Simulation summary

rev-vdW-DF2 predicts that the reaction CH3CC* + O* → CH2CC* + OH* on Ru(0001) has a C-H distance in the transition state (breaking bond) of 1.47 Å, a H-O distance in the transition state (forming bond) of 1.19 Å, a magnitude of the transition state's imaginary frequency (rigid slab) of 1218 cm-1, a net Bader charge on the adsorbate in the transition state of -1.21 e and a zero-point correction to the forward barrier of -0.13 eV.
ωB97M-V//ωB97X-D3(BJ) predicts that gaseous Zr(MeCp)Me (name: methyl(methylcyclopentadienyl)zirconium) (remark: the singlet is spin-contaminated, so the true gap is probably about twice this) has an electronic energy of the singlet relative to the triplet of 0.10 eV.
r²SCAN predicts that the 24 In atoms in InGaZnO₄ in the amorphous phase (pristine, quenched model 1) (remark: such values missed their lab check, which had only other elements; a learned potential made the glass) has a mean size of the quadrupole coupling C_Q of ¹¹⁵In (over all) of 214 MHz, a mean size of the quadrupole coupling C_Q of ¹¹⁵In (over the 16 bonded to 5 O) of 236 MHz and a mean size of the quadrupole coupling C_Q of ¹¹⁵In (over the 8 bonded to 6 O) of 170 MHz.
ωB97M-V with measured sublimation enthalpies and rev-vdW-DF2's formation energy of the solid gives the gas-to-solid reaction forming one MoSi₂(s) from Mo(C₆H₆)₂(g) and 2 SiH₃N(CH₃)₂(g), with 2 C₆H₆(g), 2 CH₃NCH₂(g) and 4 H₂(g) as by-products (remark: this method missed its lab check) a reaction enthalpy at 298 K of -1.03 eV.
ωB97M-V//ωB97X-D3(BJ) predicts that the Mo(OAc)₂⁻ + OAc dissociation channel of gas-phase Mo(OAc)₃⁻ (remark: not checked against measurements; a ground state's spin is unsure) has a dissociation energy at 0 K of 4.72 eV.
rev-vdW-DF2//r2SCAN+rVV10 gives the etch step *OH + *OH → *O + H2O(g) (H2O forming from OH and a neighbouring OH; once the site has reacted with 2 HF) on clean a-HfO₂ (1.19 nm² slab cell) (remark: not checked against measurements; one patch of a glass that a learned potential made; the initial surface may have a lower form) a reaction energy (to the separated products) of 1.94 eV and a reaction energy (to the adsorbed products, before desorption) of 0.96 eV.
harmonic transition-state theory on rev-vdW-DF2 gives the BC(a) → B(a) + C(a) step on the NiSi₂(111) slab terminated by Si (remark: this method missed its lab check on barriers) a log10 of the forward rate constant in s⁻¹ (200 °C) of -9.8, a log10 of the forward rate constant in s⁻¹ (300 °C) of -5.8 and a log10 of the forward rate constant in s⁻¹ (400 °C) of -3.0.
B3LYP-D4/C-PCM predicts that the second intermediate minimum on the reaction profile for Si–N scission by H₂F₃⁻ in the water-solvated silicon nitride model cluster Si(NH₂)₂(OH)-NHSiH₃ (3 further explicit waters, etchant at 1 mol/L, associative path; at this point: adduct) has a Si-N distance (bond to the leaving group) of 1.715 Å, a Si-F distance (new bond) of 1.713 Å and an angle between the new bond and the bond to the leaving group of 91 degrees.
HSE06 ΔSCF on r2SCAN+rVV10 geometries predicts that a C atom (in CH5InN; bonded to 3 H and In) of the adsorbed product of the step N-InMe2* + NH3 → N-InMe(NH2)* + CH4 (earlier: InMe3 binds at N-H and loses Me as CH4) on β-Si3N4(0001) with 6.0 NH2 and 6.0 NH per nm² (coverage 0.67 per nm²) (remark: not checked against measurements; the product may have lower forms) has a core-level C 1s binding-energy shift (relative to C bonded to 3 H and In in gaseous InMe3) of -1.62 eV.
PBE0-D3(BJ)//ωB97X-D3(BJ) predicts that the gas-phase dissociative electron attachment e⁻ + GeF(dmamp) → Ge(dmamp)⁻ (rearranged) + F (dmamp: 1-dimethylamino-2-methyl-2-propoxo) (remark: not checked against measurements) has a thermochemical threshold energy at 0 K of 5.37 eV.
r²SCAN predicts that an In atom (bonded to 6 O; 3.61 Å from the defect) at an O vacancy holding one H (charge -1; as H on metal; the missing O was bonded to 1 In and 3 Zn; nearest metals Zn at 1.5 Å, Zn at 1.7 Å, Zn at 1.8 Å, Zn at 2.6 Å and Zn at 2.9 Å) in amorphous In-Zn oxide (In:Zn = 1:3) (remark: not checked against measurements; a learned potential made the glass; metals trap two of the electrons, and in HSE06 such forms are almost never as stable as charge +1; without the cell's charged background, about 0.2 eV higher per unit of positive charge; with the core hole its sign may differ) has an initial-state In 1s binding-energy shift (relative to its element's mean in the defect-free film) of -0.38 eV and an initial-state In 1s binding-energy shift (relative to the same atom without the defect) of -0.03 eV.
rev-vdW-DF2 gives the band of the Mo-N stretch of NH2 bonded to Mo (mixed with the wag of NH2 bonded to Mo; one mode per cell) at the reacting site after the step O-MoCl4* + NH3 → O-MoCl3(NH2)* + HCl (earlier: MoCl5 binds at O-H and loses Cl as HCl) on OH-terminated α-cristobalite SiO₂(101) with 4.9 single Si-OH groups per nm² (1.6 nm² per periodic cell) (remark: the product may have lower forms) a mean length of the stretching bonds of 1.927 Å.